Computed values

Formula	Space group	Case	Method	min. optical phonon freq. at Γ (imag. as negative) [cm-1]
Pb4SnS3Se2	Imm2	(100) biaxial strain, ε = -3%	GGA-PBEsol	-39.35